Simulation summary

- hydrolytic cleavage of the indium–arsenic bond of the InAs model compound In(OH)₂(H₂O)-AsH₂ by H₃O⁺ in aqueous acid, 2 more waters included explicitly, 1 mol dm⁻³ etchant, proceeds by hydrolysis: r2SCAN-D4/SMD//B3LYP-D4 (remark: this method missed its lab check; the metal has fewer neighbors than in many solids, so may react far more easily than its film; the metal may hold too few waters; ωB97M-V's barriers on metals are below measured ones) Gibbs energy of activation at 25 °C taken as the largest increase from the reactants or any preceding minimum 90.9 kJ mol⁻¹, log10 k (Eyring, per bond, k in s⁻¹, 25 °C, 1 M etchant) -3.1
- In/Hf(0001) (single adatom): transition-state theory on RPBE with PBEsol's prefactor (remark: the same calculation in r2SCAN+rVV10 missed its lab check on barriers; the slab's magnetism may be an artefact; only a scale, as the barrier is under 3 kT) hopping rate per path in the easiest direction at 250 °C 1.7e+11 s⁻¹, hopping rate per path in the easiest direction at 400 °C 3e+11 s⁻¹
- aqueous ScCl₂(H₂O)-OSc(OH)₂(H₂O) + HF + H₃O⁺ reaction (Sc–O cleavage, Sc₂O₃ cluster model), microsolvated by 3 additional waters, etchant at 1 mol L⁻¹ with its components already associated, alternative to the lowest-energy path found, new group first adds to the metal: r2SCAN-D4/SMD//B3LYP-D4 (remark: this method missed its lab check; the metal has fewer neighbors than in many solids, so may react far more easily than its film; the metal may hold too few waters; ωB97M-V's barriers on metals are below measured ones; forms with a further bridge, which can be much lower, were left out) Gibbs energy of activation at 25 °C taken as the largest increase from the reactants or any preceding minimum 50.7 kJ mol⁻¹
- Ni₃Si (space group Pm3̄m), V_Ni–S complex, S coordinated by 11 Ni and 1 Si, one Si displaced from its lattice site onto the Ni sublattice: r2SCAN+rVV10 on rescaled r2SCAN geometries (remark: not checked against measurements; the small cell strains the interstitial, raising its energy) vacancy trapping energy of interstitial sulfur neglecting zero-point energy (positive when trapping is favorable) 3.75 eV, S–vacancy binding energy (relative to interstitial S, positive for attraction, with r2SCAN ZPE correction) 3.79 eV